Computed values

DFT (PBEsol) predicts that the monoclinic InCu<sub>3</sub>Au<sub>4</sub>Sn<sub>4</sub>(100) surface (space group C2/m, no. 12) (thickness t = 6.6 Å) has a surface energy γ of 0.7 J m⁻².
HISS gives the (110) surface of Fe2Al (space group I4/mmm) (10.1 Å film) (remark: doubtful: it includes the strain energy of another functional's geometry) a surface energy γ of 1.8 J m⁻².
PET-OMat-S (machine-learned potential) predicts that the monoclinic ScHfAu<sub>4</sub>(010) surface (space group C2/m, no. 12) (thickness t = 5.3 Å) has a surface energy γ of 1.6 J m⁻².
WC predicts that the monoclinic La<sub>2</sub>Ni<sub>3</sub>Si<sub>2</sub>(001) surface (space group C2/m, no. 12) (thickness t = 11.9 Å) (remark: doubtful: it includes the strain energy of another functional's geometry) has a surface energy γ of 1.8 J m⁻².